Calculated properties

Task: estimate the DFT-PBE result for ZrTi2SrO6 (P4/mmm).
Answer: ΔEf -2.78 eV/atom

Q: What does DFT-PBEsol give for Ge3Pb5O8 (Imm2)?
A: The ΔEf is -1.16 eV/atom.

Q: What does PBE+D4 give for As2Te2O (R3m)?
A: The ΔEf is -0.11 eV/atom.

Q: What does DFT (LDA) give for ZrHf3C3N (Pmmm) (remark: doubtful: it includes the strain energy of another functional's geometry)?
A: The ΔEf is -1.44 eV/atom.

Task: estimate the DFT-r2SCAN result for TiSiC2 (P63mc) (remark: doubtful: it includes the strain energy of another functional's geometry).
Answer: ΔEf -0.23 eV/atom

Q: What does SevenNet-l3i5 (machine-learned potential) give for Zn2Ti (P6_3/mmc)?
A: The ΔEf is -0.22 eV/atom.

Task: estimate the DFT-PBE result for Cd4Se3Te (P3m1).
Answer: ΔEf -0.57 eV/atom

Q: What does PBE+U give for Ni3YBa2O7 (Pmmm)?
A: The ΔEf is -2.23 eV/atom.

Q: What does PW91 give for silver tantalate (AgTaO3) (Cmcm)?
A: The ΔEf is -1.99 eV/atom.

Task: estimate the PBE+D3 result for Zn5S4Se (R3m) (remark: doubtful: it includes the strain energy of another functional's geometry).
Answer: ΔEf -0.82 eV/atom

Task: estimate the DFT-PBE result for Zr2BiKO6 (Fm-3m).
Answer: ΔEf -2.42 eV/atom

Q: What does DFT-PBEsol give for ZnTl3Cl5 (I4/mcm)?
A: The ΔEf is -1.06 eV/atom.

Task: estimate the DFT-r2SCAN result for BiTl (Pm-3m) (remark: doubtful: it includes the strain energy of another functional's geometry).
Answer: ΔEf 0.14 eV/atom

Task: estimate the DFT-PBE result for SnGe4Se5 (I4/mmm).
Answer: ΔEf -0.24 eV/atom

Q: What does revPBE give for L12 Ni3Fe (Pm-3m)?
A: The ΔEf is -0.10 eV/atom.

Task: estimate the DFT-PBEsol result for Al2AsSb (P-4m2).
Answer: ΔEf -0.24 eV/atom

Q: What does PET-OMAD-S (machine-learned potential) give for Sc3InBN5 (I4mm)?
A: The ΔEf is -0.90 eV/atom.

Q: What does DFT-r2SCAN give for AuPdSnBi (P3m1)?
A: The ΔEf is -0.24 eV/atom.

Task: estimate the DFT (LDA) result for Cd3HgMgS5 (R3m).
Answer: ΔEf -0.74 eV/atom

Q: What does DFT-r2SCAN give for an isolated sheet of SnZrSe4 (remark: doubtful: it includes the strain energy of another functional's geometry)?
A: The ΔEf is -0.92 eV/atom.

Task: estimate the DFT-PBE result for Dy9Ni2As4 (P4/mbm).
Answer: ΔEf -0.89 eV/atom

Q: What does SevenNet-l3i5 (machine-learned potential) give for ScLuAl2O6 (P21/c)?
A: The ΔEf is -3.12 eV/atom.

Q: What does DFT-PBE give for Mg4As2O9 (P-3c1) (P-3c1 chemical order, 50% hetero-pairs)?
A: The ΔEf is -2.03 eV/atom.

Q: What does BLYP give for ZrRu2CaO6 (R32) (remark: doubtful: it includes the strain energy of another functional's geometry)?
A: The ΔEf is -2.04 eV/atom.

Q: What does AM05 give for B3PSb2 (P3m1) (remark: doubtful: it includes the strain energy of another functional's geometry)?
A: The ΔEf is 0.22 eV/atom.

Q: What does DFT (LDA) give for wurtzite GaAs (P63mc)?
A: The ΔEf is -0.31 eV/atom.
When GaAs (F-43m) is measured, the formation enthalpy is -17 kcal/mol (298 K).

Q: What does DFT-PBE give for ZnGaAlO4 (R3m)?
A: The ΔEf is -2.02 eV/atom.

Task: estimate the WC result for PdNi3 (P-6m2) (remark: doubtful: it includes the strain energy of another functional's geometry).
Answer: ΔEf 0.13 eV/atom

Task: estimate the PBE+D3(BJ) result for SnSeTe (Pm).
Answer: ΔEf -0.23 eV/atom

Task: estimate the DFT-r2SCAN result for Ga5P2As2Sb (Imm2).
Answer: ΔEf -0.40 eV/atom

Task: estimate the DFT-PBEsol result for Ni2Fe5 (C2/m).
Answer: ΔEf 0.07 eV/atom

Q: What does rev-vdW-DF2 give for SnCSi2Te8 (P3m1)?
A: The ΔEf is 0.74 eV/atom.